gaseous BH2(OSiMe3) (name: (trimethylsiloxy)borane) was studied in binary-encounter-Bethe (BEB) theory on Hartree-Fock orbitals with an ωB97M-V threshold (remark: not checked against measurements), where its total electron-impact ionization cross section at the peak equals 15.2 Å² and its electron energy at the peak of the ionisation cross section equals 76 eV.